We ran DD-PBE0 on HSE06 geometries on a pair made of carbon substituting for boron and carbon substituting for nitrogen in cubic BN (#216) (charge +1, spin 1/2, about Cs symmetry, nucleus: B with 3 N at 1.55 to 1.59 Å and 1 C at 1.60 Å, 1.6 Å from the atom with the most spin, mean of 2 alike) and found that its isotropic hyperfine parameter a for ¹¹B is -7.35 MHz, its dipolar hyperfine coupling T of ¹¹B (A∥ = a_iso + 2T) is 2.85 MHz, its CQ(¹¹B) is -0.91 MHz and its N↑ − N↓ in the atom's Voronoi cell is 0.012 electrons.